HSE06 hybrid DFT run on AlB2-type VB2 in P6/mmm, +3% uniaxial strain along [0001], other dimensions held (remark: without LO-TO splitting) finished: maximum zone-center phonon frequency (no LO-TO splitting) = 947 1/cm
GGA-PBEsol run on ReRh2 in No. 63, under an applied pressure of 5 GPa finished: min. optical phonon freq. at Γ (imag. as negative) = 107.2 1/cm